Computed values

crystal & symmetry & functional & result \\
\hline
Al2GeS & I-42d & HSE & calculated band gap 1.75 eV \\
Cr$_{8}$B & Pmmn & r²SCAN & net magnetic moment μ 0.00 μB per atom \\